Calculated properties

Within BLYP, HfZrO4 (space group I41/a) is found to have a formation energy of -3.63 eV per atom.
Within PET-OMAD-S (machine-learned potential), Y2PdInSi4 (space group P4/mmm) is found to have a formation energy of -0.47 eV per atom.
HfTi3Si2Ge2 (space group Pm) was studied in DFT-PBE (remark: doubtful: it includes the strain energy of another functional's geometry), where its formation energy equals -0.68 eV per atom.
RuCr2Pd (space group P4/mmm) was studied in DFT-PBEsol, where its formation energy equals 0.27 eV per atom.
Within DFT-PBE, PtAu (space group R-3m) is found to have a formation energy of 0.03 eV per atom.
Within vdW-DF-C09, MnNiP2S6 (space group C2) (remark: doubtful: it includes the strain energy of another functional's geometry) is found to have a formation energy of -0.44 eV per atom.
Within AM05, SrInAl2As (space group P3m1) is found to have a formation energy of -0.23 eV per atom.
Within PBE+D3(BJ), Al3B3N4As2 (space group Amm2) is found to have a formation energy of -0.19 eV per atom.
Within DFT-PBE, CdSc2S4 (space group I-4) is found to have a formation energy of -1.34 eV per atom.
Within DFT-r2SCAN, MgFeO3 (space group R-3) (remark: doubtful: it includes the strain energy of another functional's geometry) is found to have a formation energy of -2.01 eV per atom.
Within DFT (LDA), Y3Sc2AlN6 (space group P3m1) (P3m1 order with 21% unlike pairs) (remark: doubtful: it includes the strain energy of another functional's geometry) is found to have a formation energy of -1.95 eV per atom.
GaAl (space group R-3m) was studied in DFT (LDA) (remark: doubtful: it includes the strain energy of another functional's geometry), where its formation energy equals 0.03 eV per atom.